Simulation summary

With r2SCAN molecular dynamics, we obtain for the recoil ejection of Cl from the surface of initially bare Cu(110), then modified (added Cl: 5.6 per nm²) (kick along the outward normal to the Cl atom, which has 2 Cl-Cu bonds to the surface and is outermost, 0.72 nm² cell at 0 K) (remark: this method missed its lab check on differences between elements' cohesive energies; from the kinematics of one elastic head-on hit from behind, so not a sputtering threshold) a minimum He ion energy needed to transfer the threshold recoil energy of 10.7 eV, a minimum Ne ion energy needed to transfer the threshold recoil energy of 4.23 eV, a minimum Ar ion energy needed to transfer the threshold recoil energy of 3.93 eV, a minimum Kr ion energy needed to transfer the threshold recoil energy of 4.68 eV, a minimum Xe ion energy needed to transfer the threshold recoil energy of 5.84 eV and a minimum electron kinetic energy needed to reach the recoil threshold of 59.7 keV. With PBEsol on r2SCAN geometries, we obtain for Ru interstitial in a-WO3 (charge +1, Fermi level at mid-gap, mean over cells' lowest sites) (remark: not checked against measurements; a learned potential made the glass; the glass settled further in some cells; charge or spin leaves the guest in some cells) an insertion energy relative to bulk Ru of 0.69 eV and an E_sol (ref. free Ru atom) of -7.08 eV. With r2SCAN+rVV10, we obtain for model 2 of the a-HfO2/a-SiO2 interface with a nearby oxygen vacancy (0.6 Å into the amorphous SiO2 from interface 1, total charge 0, reaction: the O vacancy + H2 → 2 H on its cations) (remark: one path at one site in one model; the bonds that change differ from those named; not checked against measurements) a relative energy of the initial state (zero: separated neutral site and H2 gas molecule) of 0.22 eV, an energy of the transition state with respect to the neutral site plus free H2 of 2.42 eV and a FS energy referenced to the separated reactants, neutral site and gas-phase H2 of -0.15 eV. With RPBE//rev-vdW-DF2, we obtain for Hf(CpH)(NH2)Cl adsorbed on Hf/N-terminated HfN(100) (remark: the same calculation in rev-vdW-DF2 missed its lab check) a formation energy w.r.t. Hf(s) + CH4(g) + HCl(g) + NH3(g) + H2(g) of 2.85 eV. With r2SCAN with HSE06 band edges, we obtain for Au on Y's site in YAl3N4 (Cm) (an ordered alloy) (remark: spin-orbit coupling matters here, and is left out; less sure for a partly filled d or f shell; a charge may not be stable; the host's gap may be too narrow) an E(+1/0) - E_VBM of 1.11 eV and an E_CBM - E(+1/0) of 2.59 eV. With r2SCAN+rVV10, we obtain for one NO molecule in amorphous SiO2 of low density (at one cell's lowest site, centred 3.28 Å from the nearest atom of the undisturbed glass, closest contact N to O 3.12 Å, at rest) (remark: the glass is a bond-switching model; the search can miss sites where the gas takes an electron or reacts) a highest harmonic frequency from the guest-only partial Hessian of 1990 cm^-1, a 2nd largest harmonic wavenumber of the guest species with the host immobilized of 90 cm^-1, an ω_harm of the guest (3rd highest mode, fixed host) of 80 cm^-1 and a 4th highest harmonic frequency of the guest (host atoms fixed) of 50 cm^-1. Calculations on an O atom (of a hydroxyl; neighbours Ga at 1.90 Å (which has 4 O), Ga at 1.90 Å (4 O); H at 0.969 Å; 0.97 Å from the defect) at interstitial H (charge +1; as a hydroxyl; nearest metals Ga at 2.5 Å, Ga at 2.5 Å, Ga at 2.8 Å, Zn at 3.1 Å and Zn at 3.3 Å) in a-GaZnO (Ga:Zn = 5:1) with r²SCAN (remark: such values missed their lab check; a learned potential made the glass) yield a nuclear quadrupole coupling constant C_Q of ¹⁷O of 7.59 MHz and an asymmetry parameter of the nuclear quadrupole interaction of 0.69. With r2SCAN+rVV10, we obtain for the reaction Ge-Ge + HCl → Ge-Cl + H-Ge of one molecule with one Ge-Ge bond in vitreous GeSe (at one 2.5 Å bond picked as typical, with the attacked Ge bonded to 3 Se and 1 Ge, and the leaving Ge to 4 Ge at angles of 82°, 107° and 112° to the bond, in the product) (remark: a learned potential made the glass) a r(Ge_attacked···Ge_leaving) of 3.86 Å, a distance between the attacked Ge and the Cl of the molecule of 2.15 Å, an interatomic distance between the reacting molecule's Cl and the migrating H of 4.63 Å and a d(Ge_leaving–H_transferred) of 1.55 Å. Calculations on an O atom (neighbours Ga at 1.88 Å (which has 4 O), In at 2.06 Å (4 O), In at 2.23 Å (6 O); 1.68 Å from the defect) at an O vacancy (charge +2; the missing O was bonded to 1 In, 1 Ga and 1 Zn; nearest metals Ga at 1.9 Å, Zn at 2.0 Å, In at 2.6 Å, Ga at 3.3 Å and Ga at 3.3 Å) in non-crystalline In–Ga–Zn oxide with [In]:[Ga]:[Zn] = 2:1:2 with HSE06 ΔSCF on r2SCAN geometries (remark: not checked against measurements; a learned potential made the glass; includes a lasting rearrangement of the glass; without the cell's charged background, about 0.2 eV higher per unit of positive charge) yield an O 1s core-level binding energy shift relative to the O average in the defect-free film of 0.24 eV. With r²SCAN, we obtain for a Zn atom (bonded to 4 O; 3.21 Å from the defect) at an O vacancy holding one H (charge -1; as H on metal; the missing O was bonded to 1 Ga and 2 Zn; nearest metals Zn at 1.4 Å, Ga at 1.6 Å, Zn at 2.3 Å, Zn at 3.2 Å and Zn at 3.3 Å) in a-GaZnO (Ga:Zn = 1:2) (remark: such values missed their lab check; a learned potential made the glass; metals trap two of the electrons, and in HSE06 such forms are almost never as stable as charge +1) a QCC C_Q for Zn-67 of 18.9 MHz and an asymmetry parameter of the nuclear quadrupole interaction of 0.86. With PBEsol, we obtain for holmium-doped HfO2, antipolar orthorhombic phase (Pbca), 12.5% of cation sites doped, 3.12% of oxygen sites vacant as compensation (stress-free, one quasi-random Hf28Ho4O62 cell) (remark: not checked against measurements) a relative energy with respect to the ferroelectric Pca2_1 phase of -2.9 meV per formula unit. With r2SCAN+rVV10//rev-vdW-DF2, we obtain for the reaction CO* → C* + O* on Rh(211) precovered with 9.4 CO per nm² (1.07 nm² cell) (remark: the same calculation in rev-vdW-DF2 missed its lab check on clean surfaces' barriers; the barrier may be too high, as the path starts above the reactants' lowest state; the slab's lower magnetic state isn't used) an ETS − EIS, with the adsorbed reactant as initial state of 2.55 eV, a transition-state energy relative to the separately adsorbed products of 1.61 eV, a saddle-point energy with respect to the gaseous reactant of 0.76 eV and an ETS(covered) − ETS(clean), both relative to the gas phase of 1.46 eV. Calculations on a Si dangling bond with three N back-bonds plus an added Br atom near the interface between SiO2 and Si3N4 (6.8 Å into the amorphous Si3N4 from interface 1) with HISS (remark: one site in one model; a metastable level in HSE06; a lower structure may be missing; the passivant doesn't stay bonded at the defect; the defect moves or rebonds away from this site; a nearby site is lower; a lower state of another sort isn't counted; its rebonding leaves an atom further out short of a bond; the same calculation in HSE06 missed its lab check) yield a thermodynamic charge-state transition energy (+2/+1) measured from the valence band top of amorphous Si3N4 of 1.77 eV. With LAK on r2SCAN geometries, we obtain for a Zn atom (bonded to 4 O at 1.92 to 2.10 Å) in a-InZnO (In:Zn = 1:2) (defect-free, quenched sample 7) (remark: such values missed their lab check; a learned potential made the glass; the sign means little, as η is near 1) a QCC C_Q for Zn-67 of -19.2 MHz. With transition-state theory on PBEsol, we obtain for an isolated Ta adatom on Zr(0001) (remark: the same calculation in r2SCAN+rVV10 missed its lab check on barriers; the search for paths was incomplete; the prefactor is assumed, and may be tenfold off) a single-path rate of place exchange between adatom and surface atom at 25 °C of 260000 s⁻¹, a single-path rate of place exchange between adatom and surface atom at 100 °C of 5.6e+06 s⁻¹, a single-path rate of place exchange between adatom and surface atom at 250 °C of 1.9e+08 s⁻¹ and a single-path rate of place exchange between adatom and surface atom at 400 °C of 1.3e+09 s⁻¹. Calculations on a C atom (bonded to H and 2 C, and to Si of the surface) of intact adsorbed pyrrole on bare NiSi(010), in the setting Pnma, whose b is the shortest axis (coverage 0.89 per nm²) with RPBE ΔSCF on r2SCAN+rVV10 geometries (remark: its lab check passed, but had no case like this; the thin slab distorts; the surface is metastable, as it has a lower form) yield a BE(C 1s) relative to the Fermi edge with single-line experimental calibration of 284.54 eV. With r2SCAN on r2SCAN+rVV10 geometries, we obtain for an N atom (bonded to 2 C and Si, and to Al of the surface) of intact adsorbed SiH3(NMe2) on bare AlN(10-10) surface (coverage 1.08 per nm²) (remark: at best metastable, as a reacted form is lower) a ground-state Bader charge of N of -1.49 e, a Bader charge of N with the core hole (hole charge included) of -1.33 e and an adsorbate's uptake of Bader electrons in response to core ionisation (overstates the charge transfer) of 0.20. With HSE06, we obtain for a Si substitutional on Sb (Si_Sb) in Al8SbAs7 (#216) (an ordered alloy, with the pure elements as reservoirs) (remark: not checked against measurements) a midgap formation energy of 1.04 eV, a most stable charge state with the Fermi level at midgap of -1 e, a defect formation energy of the 0 charge state for EF at the valence band edge of 1.58 eV and a defect formation energy of the -1 charge state for EF at the valence band edge of 1.87 eV. With B2GP-PLYP-D3(BJ)//ωB97X-D3(BJ), we obtain for the gas-phase ion-pair formation e⁻ + Te(NHMe)(NEtMe) → Te(NEtMe)⁻ + NHMe⁺ (rearranged) + e⁻ (remark: not checked against measurements) a reaction threshold energy from thermochemistry at 0 K of 6.33 eV. With r2SCAN+rVV10, we obtain for Zr adatom on a free-standing 1T-PtS2 monolayer containing a single top-layer S vacancy (remark: this method missed its lab check) a saddle-point energy for permeation relative to the free atom of -4.36 eV, an energy of the penetration transition state referenced to bulk Zr of 1.60 eV and a transition-state energy for passing through the sheet, relative to an adatom on the pristine sheet of 1.11 eV. Calculations on an O atom (bonded to 2 H, and to Ga of the surface) of intact adsorbed H2O on bare GaAs(110) surface (coverage 0.74 per nm²) with HSE06 ΔSCF on r2SCAN+rVV10 geometries (remark: not checked against measurements) yield an O 1s BE shift from O with 2 bonded H neighbors in H2O vapor of -1.33 eV. Calculations on the aqueous conversion of [Sb(C10H13N2O8)] (roughly square pyramidal, singlet, ligand bound by 2 amine N and 3 carboxyl O, protonated at carboxyl O) to [Sb(C10H13N2O8)(H2O)] (pentagonal pyramidal, singlet, ligand bound by 2 amine N and 3 carboxyl O, protonated at carboxyl O) (balanced by liquid water; ligand, in any protonation state: ethylenediaminetetraacetate) with LC-ωPBE-D3(BJ)/SMD//B3LYP-D4 with no outer waters (remark: not checked against measurements) yield a change in standard Gibbs free energy at 25 °C of 30.9 kJ/mol. With RPBE on r2SCAN geometries, we obtain for Cr impurity in zirconium boride (ZrB2) (#191) (rich limits set by the pure elements or spontaneous vacancies, ignoring other compounds) (remark: not checked against measurements; may not be converged with the cell's size; this route is in doubt) a Q_int (equilibrium, Zr-rich, from the most stable site) of 7.16 eV and a Q_int (equilibrium, B-rich, from the most stable site) of 10.15 eV. With ωB97M-V/SMD//B3LYP-D4, we obtain for the aqueous cleavage of the Si-O bond of SiF3-OSi(OH)3 (a cluster model of SiO2) by H3PO4 with H3O⁺ (3 further explicit waters, etchant at 1 mol/L, its parts already together, associative path) (remark: this method missed its lab check) a Gibbs free energy barrier at 25 °C (largest rise from the reactants or any preceding minimum) of 58.5 kJ/mol and a lg(k/s⁻¹) per bond from Eyring theory at 25 °C and c(preassociated etchant) = 1 mol/L of 2.5. Calculations on single Sc atom on unsupported 1H-phase MoSe2 monolayer with one substitutional O at an upper-face Se site with RPBE on r2SCAN+rVV10 geometries (remark: not checked against measurements) yield an Eb for penetration through the sheet, from the most stable site of 2.58 eV. Calculations on SiHCl3 on Ni-terminated δ-Ni2Si(100) (b < a < c setting) with 5.7 Cl nm⁻² preadsorbed (1.05 nm² cell) with rev-vdW-DF2 yield a Bader charge on the adsorbate (net) of -0.03 e, a change in work function due to adsorption of -0.07 eV and a highest harmonic wavenumber of the adsorbate of 1816 cm^-1. Calculations on the vacancy-Ge pair (V_La–Ge_La) in A-type lanthanum sesquioxide (charge -1, spin 1/2, about C1 symmetry, nucleus: La with 7 O at 2.33 to 2.73 Å, 2.59 Å from the atom with the most spin) with HSE06 (remark: this charge is never the stable one; the isotropic part lacks core polarization) yield an isotropic part of the ¹³⁹La hyperfine tensor of 7.90 MHz and an axial component T of the ¹³⁹La A-tensor (A∥ = a_iso + 2T) of 24.8 MHz. With RPBE on r2SCAN geometries, we obtain for Rh diffusion via vacancies in titanium disilicide (TiSi2) (#63) (on Si's site, paired with a vacancy of Si, axes a < c < b, rich limits set by the pure elements or spontaneous vacancies, ignoring other compounds) (remark: the same calculation in r2SCAN missed its lab check; diffusion in real samples may be far faster) a Q with thermal equilibrium vacancies (Ti-rich limit) of 1.30 eV and a Q with thermal equilibrium vacancies (Si-rich limit) of 1.99 eV. Calculations on the elementary step Al(C2H5)2F* → Al(C2H5)F* + C2H5* on RuAl(110) with mixed Al/Ru termination with rev-vdW-DF2 (remark: this method puts whole depositions too far uphill) yield a reaction energy relative to isolated adsorbed species, without coadsorbate interactions of -0.32 eV. Calculations on Cl diffusion along the Σ9 (221)[1-10] symmetric tilt grain boundary in fcc Ir with RPBE (remark: the same calculation in r2SCAN missed its lab check) yield an energy difference between substitutional Cl and the most stable state of Cl there of 0.00 eV, a relative energy of the substitutional Cl–vacancy pair on Ir sites, referenced to the most stable Cl state there of 0.23 eV and an energy of the Cl interstitial/interstitialcy relative to the lowest-energy Cl configuration there of 1.70 eV. Calculations on a surface W atom (bonded to H, O and 10 W, and to O of the adsorbate; 1.1 Å below the adsorbate-free surface's top heavy atom) beside the adsorbed product of the step H2O → OH* + H* (H2O dissociates at a bond to H) on p(2×1)-O/W(110) (0.5 ML, threefold hollow) (coverage 0.88 per nm²) with r2SCAN+rVV10 (remark: the product may have lower forms) yield a W-H bond distance of 1.84 Å, a W-O bond distance of 2.10 Å, a shortest W–W bond of 2.66 Å, a maximum W–W bond length of 3.25 Å and a r(W_surf–O_ads) of 2.26 Å. With r2SCAN with semicore states, we obtain for a Zn atom (bonded to 4 O at 1.94 to 2.11 Å) in amorphous Ga-Zn oxide (Ga:Zn = 1:1) (defect-free, quenched sample 6) (remark: such values missed their lab check; a learned potential made the glass; the sign means little, as η is near 1) a QCC C_Q for Zn-67 of -21.8 MHz.